First-principles data

According to RPBE, hexagonal TaSi₂ in P6₂22, hexagonal (C40 structure, uniaxial tension along [0001], all other stress components relaxed) (remark: not checked against measurements; in r2SCAN an instability sets in before the peak) has an engineering tensile strain at the peak stress of 20 %.
According to r2SCAN, a Zn atom (bonded to 4 O at 1.94 to 2.15 Å) in amorphous In-Ga-Zn-O (In:Ga:Zn = 5:1:6) (quenched sample no. 5, free of defects) (remark: such values missed their lab check; a learned potential made the glass) has a quadrupole coupling C_Q of ⁶⁷Zn of 21.6 MHz and a field-gradient asymmetry η of 0.19.
According to PBEsol ΔSCF on r2SCAN+rVV10 geometries, a C atom (in C10H24N3W; bonded to 3 H and N; one of 2 alike) of the adsorbed product of the step O-H* + W(NtBu)2(NMe2)2 → O-W(NtBu)2(NMe2)* + HNMe2 on hydroxylated alpha-phase Al₂O₃ (0001) with 15.3 × 10¹⁴ bridging OH groups per cm² (adsorbate coverage of 0.73 per nm²) (remark: its lab check passed, but had no case like this; the product may have lower forms) has a core-level C 1s binding energy (from the vacuum level of the adsorbate-free surface, calibrated to one measured line) of 289.43 eV.
According to DD-r2SCAN, substitutional selenium neighboring substitutional sulfur (Se(Si)–S(Si)) in diamond cubic Si (lowest-energy structure taken separately for each charge) has a relaxation volume (charge +2, Fermi level at the valence band top) of 6.3 Å³, a relaxation volume (charge +2, Fermi level at the conduction band bottom) of 0.8 Å³, a slope of the formation energy with tensile biaxial strain in the (001) plane (charge +2, Fermi level at the valence band top) of -49 meV/%, a slope of the formation energy with tensile strain under uniaxial stress along [110] (charge +2, Fermi level at the valence band top, minimum over orientations) of -87 meV/% and a slope of the formation energy with tensile strain under uniaxial stress along [110] (charge +2, Fermi level at the valence band top, maximum over orientations) of 41 meV/%.
According to r2SCAN+rVV10, the reaction O-Zr(C5H5)(NMe2)2* + NH3 → O-Zr(NH2)(NMe2)2* + CpH (co-reactant's ligand exchange; following O-H* + ZrCp(NMe2)3 → O-Zr(C5H5)(NMe2)2* + HNMe2; the grafted Zr is bonded to one O of the surface) on low-cristobalite SiO₂(101) carrying 4.9 single (Q³) SiOH groups per 100 Å² (simulation cell of area 1.63 nm²) has a calculated gap of the thin slab with its surface states (after the step, with any gaseous product gone) of 4.11 eV.
At the HSE06 level, an extra oxygen atom in an interstitial position near the SiO₂/SiC(112̄0) boundary (4H polytype) (1.4 Å into the 4H-SiC from interface 1, bonded to 2 Si at charge +2, bonded to 3 Si at charge -2, Fermi level at the VBM of 4H-SiC, against O2 molecules) (remark: one site in one model; includes a wider rearrangement of the stack; its rebonding leaves an atom further out short of a bond; the defect moves or rebonds away from this site; not checked against measurements) shows a formation energy (charge +2) of -1.90 eV and a formation energy (charge +1) of -1.96 eV.
According to PBE0-D3(BJ)//ωB97X-D3(BJ), the gas-phase ion-pair formation e⁻ + Pt(OH)(acac) → Pt(acac)⁺ + OH⁻ + e⁻ (acac: acetylacetonato) (remark: not checked against measurements) has a thermochemical threshold energy at 0 K of 8.93 eV.
According to r2SCAN, Cl bound to the B vacancy in hexagonal HfB₂ in P6/mmm, hexagonal (Cl coordinated by 1 B, vacancy formation energy included, Cl from HCl releasing H₂, removed B referenced to elemental B) (remark: not checked against measurements) has a solution energy (without zero-point energy) of 10.07 eV and a solution energy (with zero-point energy) of 10.08 eV.
According to rev-vdW-DF2, the reaction Hf(N(CH3)2)3(Cp)* → Hf(CH3NCH2)(N(CH3)2)2(Cp)* + H* on Si-terminated HfSi(210) (axes b < c < a) (remark: DFT didn't follow the whole path) has a C-H distance in the transition state (breaking bond) of 1.71 Å, a magnitude of the transition state's imaginary frequency (rigid slab) of 905 cm-1, a net Bader charge on the adsorbate in the transition state of -0.64 e and a zero-point correction to the forward barrier of -0.14 eV.
According to HSE06 on r2SCAN+rVV10 geometries, tetragonal P42/nmc Hf₀.₅Zr₀.₅O₂ with Mg and Ta substituting 6.25% and 12.5% of the cations, respectively (σ = 0, single SQS configuration, Hf₁₃Zr₁₃Ta₄Mg₂O₆₄) (remark: the same calculation in r2SCAN+rVV10 missed its lab check; the tetragonal cell is distorted, and is tetragonal only on average) has an energy relative to the polar Pca21 phase of 38.7 meV per formula unit.
According to r2SCAN, silicon replacing indium neighboring carbon replacing phosphorus (Si(In)–C(P)) in zincblende InP (charge 0, C3v symmetry, local vibrational mode: the 4th highest of 6 found about its light atoms) (remark: further local modes may be missing; may lie within the host's longitudinal optical band) has an isotope shift of the harmonic wavenumber (¹³C in place of ¹²C at the defect's C) of -1.2 cm-1 and an isotope shift of the harmonic wavenumber (³⁰Si in place of ²⁸Si at the defect's Si) of -4.0 cm-1.
At the RPBE//rev-vdW-DF2 level, HI adsorbed on the (111) face of iridium after preadsorption of 1.9 C5H4CH3 groups per nm² (A = 1.61 nm²) (remark: the same calculation in rev-vdW-DF2 missed its lab check on clean surfaces; an adsorbed state may be short-lived; the clean surface was searched harder than the layer; the clean surface's cell may differ in width) shows a change in adsorption energy from the clean surface (positive if weaker) of 0.45 eV.
At the harmonic transition-state theory on optB88-vdW//rev-vdW-DF2 level, SiHCl* → SiH* + Cl* on the Ni/Si-terminated NiSi(010) surface (lattice parameters b < a < c) (remark: the same calculation in rev-vdW-DF2 missed its lab check on barriers; the saddle is mainly another motion than the bond's breaking) shows a log10 of the forward rate constant in s⁻¹ (200 °C) of 8.7, a log10 of the forward rate constant in s⁻¹ (300 °C) of 9.4, a log10 of the forward rate constant in s⁻¹ (400 °C) of 10.0 and a log10 of the backward rate constant in s⁻¹ (300 °C, per site at unit coverages) of 7.6.
At the ωB97M-V/SMD//B3LYP-D4 level, the bond-cleaving attack of HF, accompanied by H₃PO₄, on the Si–N bond of the Si3N4 cluster model Si(OH)F₂-NHSiH₃ in water (3 additional explicit water molecules, 1 M preassociated etchant, associative pathway) (remark: this method missed its lab check; no saddle was found, so a constrained structure stands in for it) shows a Gibbs energy of the third transition state relative to the separated reactants (Si-N breaks, 25 °C) of -6.6 kJ/mol.
At the harmonic transition-state theory on r2SCAN+rVV10//rev-vdW-DF2 level, the reaction C6H6* → cyclo[CCHCHCHCHCH]* + H* on Si-terminated Mo5Si3(110) (remark: the same calculation in rev-vdW-DF2 missed its lab check on barriers) shows a log10 of the forward rate constant in s⁻¹ (200 °C) of 6.9, a log10 of the forward rate constant in s⁻¹ (300 °C) of 8.2, a log10 of the forward rate constant in s⁻¹ (400 °C) of 9.2, a log10 of the backward rate constant in s⁻¹ (300 °C, per site at unit coverages) of 3.8 and a log10 of the reaction probability per collision from the gas (300 °C) of -3.8.
According to TASK, a single Si vacancy in the near-interface region of SiO₂ on (111)-oriented Si (7.8 Å into the Si from interface 2, Si coordination 4) (remark: one site in one model; shallow levels aren't counted; a nearby site is lower; a lower state of another sort isn't counted) has a stable charge with the Fermi level at the VBM of Si of 0.00 e and a stable charge with the Fermi level at the CBM of Si of -2 e.
At the HSE06 on r2SCAN geometries level, an O atom (bonded to 2 In and 2 Zn; 3.83 Å from the defect) at interstitial H (charge -1; as a hydroxyl; nearest metals Zn at 2.4 Å, Ga at 2.4 Å, Zn at 2.4 Å, Zn at 2.7 Å and Ga at 3.1 Å) in amorphous In-Ga-Zn-O (In:Ga:Zn = 2:1:3) (remark: such values missed their lab check; a learned potential made the glass; it may ionize in a larger cell; metals trap two of the electrons, and in HSE06 such forms are almost never as stable as charge +1; the sign means little, as η is near 1) shows a quadrupole coupling C_Q of ¹⁷O of -2.72 MHz.
According to DLPNO-CCSD(T)/CBS//B3LYP-D4 plus ωB97M-V/SMD solvation, Si-O bond breaking by F⁻ in the water-solvated Si(CH₃)(OH)₂-OSiH₃ cluster model of a low-dielectric-constant organosilicate (no further explicit waters, etchant at 1 mol/L, associative path) (remark: this method missed its lab check; with so few waters the separated reactants lie too high, so the etchant seems too reactive) has a Gibbs energy of the reactant complex relative to the separated reactants (25 °C) of -39.7 kJ/mol, a Gibbs energy of the first transition state relative to the separated reactants (Si-F forms, 25 °C) of -9.8 kJ/mol, a Gibbs energy of the intermediate relative to the separated reactants (adduct, 25 °C) of -35.9 kJ/mol, a Gibbs energy of the second transition state relative to the separated reactants (Si-O breaks, 25 °C) of -8.5 kJ/mol and a Gibbs energy of the product complex relative to the separated reactants (25 °C) of -34.5 kJ/mol.
At the r2SCAN+rVV10 level, a Pca2_1 Hf₀.₅Zr₀.₅O₂(111) ferroelectric capacitor with Ir(111) electrodes under short-circuit boundary conditions (6 cation planes thick, ordered alloy, fcc Ir strained to fit the film, abrupt single-domain model, polarization counted from cubic fluorite, with 1 O added for each outermost cation at its top interface, polarized away from the top interface) (remark: not checked against measurements; includes any change in the interface's reconstruction) shows an energy change from the stoichiometric interface (relative to O2 at 0 K, uncorrected) of -1.04 eV per O added.
According to ωB97M-V/SMD//B3LYP-D4, F⁻/NH₄⁺ attack on the Si–O bond of Si(NH₂)(OH)₂–OSiH₃ (SiON cluster model) in water (3 additional explicit water molecules, 1 M preassociated etchant, associative pathway) (remark: this method missed its lab check) has a gas-phase electronic part of the Gibbs energy barrier at 25 °C of -66.4 kJ/mol, a continuum solvation part of the Gibbs energy barrier at 25 °C of 50.5 kJ/mol, a zero-point part of the Gibbs energy barrier at 25 °C of 13.3 kJ/mol, a thermal enthalpy part of the Gibbs energy barrier at 25 °C of -4.0 kJ/mol and an entropic (-TΔS) part of the Gibbs energy barrier at 25 °C of 63.3 kJ/mol.
At the DD-PBE0 on HSE06 geometries level, scandium replacing silicon neighboring phosphorus replacing silicon (Sc(Si)–P(Si)) in 4H-SiC in P6₃mc, hexagonal (4H polytype, charge +1, spin 1/2, on the quasi-cubic site of Si and the quasi-cubic site of Si, about C1 symmetry, nucleus: Si with 4 C at 1.86 to 1.90 Å, 1.88 Å from the atom with the most spin) shows a net spin on the atom (in its Voronoi cell) of 0.006 electrons.
According to transition-state theory on r2SCAN+rVV10, the etch step HBr(g) → Br (on 1 Zr) + H (on 1 O) (HBr splitting its H-Br bond, starting over Zr and O) on hydroxylated monoclinic ZrO2(-111), with 2.3 terminal OH, 2.3 bridging OH and 2.3 H2O per nm² (1.33 nm² cell) (remark: not checked against measurements) has a log10 of the rate constant of crossing the barrier in s⁻¹ (from the adsorbed state, 25 °C) of 11.7 and a log10 of the rate constant of crossing the barrier in s⁻¹ (from the adsorbed state, 250 °C) of 12.1.
At the rev-vdW-DF2 level, the reaction CoCp2* + O* → Co(Cp)* + cyclo[CH(O)CHCHCHCH]* on Co(0001) (remark: this method puts whole depositions too far uphill) shows a reaction energy (each species adsorbed separately) of -0.43 eV.
At the r2SCAN level, HfO₂:La,P (6.25 and 6.25 cat%, respectively) in the monoclinic P21/c phase (σ = 0, single SQS configuration, Hf₂₈La₂P₂O₆₄) (remark: not checked against measurements) shows a shortest edge of the pseudocubic cell of 5.171 Å, a middle edge of the pseudocubic cell of 5.189 Å and a longest edge of the pseudocubic cell of 5.381 Å.
At the r2SCAN level, an O atom (bonded to 1 In, 1 Ga and 2 Zn; to 1 In, 1 Ga and 1 Zn without the defect; 2.94 Å from the defect) at an O vacancy with one H 2.2 Å away (charge -1; as H on metal; the missing O was bonded to 2 In and 2 Ga; the metals nearest to the vacant site are In at 1.5 Å, Zn at 1.7 Å, In at 2.3 Å, Ga at 2.8 Å and Ga at 3.7 Å) in amorphous In-Ga-Zn-O (In:Ga:Zn = 4:2:3) (remark: such values missed their lab check; a learned potential made the glass; metals trap two of the electrons, and in HSE06 such forms are almost never as stable as charge +1) shows a quadrupole coupling C_Q of ¹⁷O of 3.31 MHz and a field-gradient asymmetry η of 0.55.
At the PBEsol at r2SCAN's lattice level, P on Te's site next to a vacancy of Te in ZnTe in F-43m (charge +1, Cs symmetry, local vibrational mode: the 2nd highest of 4) shows a harmonic wavenumber (64-site cell, one k-point) of 344 cm-1.
According to HSE06, lutetium replacing hafnium (Lu(Hf)) in ferroelectric orthorhombic HfO₂ (0 charge state, S = 1/2, symmetry close to C1) (remark: a lower, rearranged state exists; the defect's images may have set the spin's place; the electron may be partly the host's own) has a net spin on all the Hf atoms of -0.04 electrons, a net spin on all the Lu atoms of 0.01 electrons and a net spin on all the O atoms of 1.04 electrons.
At the G0W0@ωB97X-D3(BJ)//ωB97X-D3(BJ) level, gaseous InH3(OMe2) (name: (dimethyl ether)trihydridoindium) (remark: not checked against measurements) shows a binding energy of occupied level 8 (counted from the highest, with levels of like energy grouped) of 17.5 eV, a binding energy of occupied level 9 (counted from the highest, with levels of like energy grouped) of 22.2 eV, a binding energy of occupied level 10 (counted from the highest, with levels of like energy grouped) of 23.6 eV, a binding energy of occupied level 11 (counted from the highest, with levels of like energy grouped) of 24.5 eV and a binding energy of occupied level 12 (counted from the highest, with levels of like energy grouped) of 33.1 eV.
According to ωB97M-V/C-PCM//B3LYP-D4, the breaking of the Si-N bond by H₂F₃⁻(aq) in SiN_x modeled as the cluster Si(NH₂)(OH)₂-NH₂ (associative attack at 1 molar etchant, with 3 more water molecules included explicitly) (remark: this method missed its lab check; ωB97M-V's Si-N barriers are far below those from measured etch rates) has a Gibbs energy barrier at 25 °C (largest rise from the reactants or any minimum reached first) of 28.1 kJ/mol and a log10 of the Eyring rate per bond in s⁻¹ (25 °C, 1 mol/L of etchant) of 7.9.
According to HSE06 (partly with r2SCAN force constants) + T-matrix and Boltzmann transport, Gd on Ga's site in β-Ga2O3 in C2/m (octahedral Ga site, neutral, averaged over directions) (remark: the same calculation in r2SCAN missed its lab check) has a threshold defect concentration (lowering the lattice thermal conductivity at 300 K by 10%) of 2.3e+19 cm⁻³ and a threshold defect concentration (lowering the lattice thermal conductivity at 300 K by 50%) of 5.8e+20 cm⁻³.
At the r2SCAN level, an O atom (bonded to 2 Ga and 1 Zn; 3.10 Å from the defect) at an O vacancy (charge 0; the missing O was bonded to 2 Ga and 1 Zn; nearest metals Ga at 1.6 Å, Zn at 1.7 Å, Ga at 2.2 Å, Ga at 2.6 Å and In at 3.3 Å) in amorphous In-Ga-Zn-O (In:Ga:Zn = 1:4:1) (remark: not checked against measurements; a learned potential made the glass; with the core hole its sign may differ) shows an initial-state O 1s binding-energy shift (relative to its element's mean in the defect-free film) of -0.16 eV and an initial-state O 1s binding-energy shift (relative to the same atom without the defect) of -0.09 eV.
At the r2SCAN-D4/SMD//B3LYP-D4 level, the aqueous cleavage of the Si-Cl bond of Si(SiH3)3-Cl (a cluster model of silicon after a halogen's etch) by water (1 further explicit water, in pure water, direct path with no adduct) (remark: this method missed its lab check; the change with temperature is unreliable; rough, as its top isn't a saddle; a lower path may exist) shows a log10 of the Eyring rate per bond in s⁻¹ (80 °C, in pure water) of -0.5 and a log10 of the Eyring rate per bond in s⁻¹ (160 °C, in pure water) of 0.7.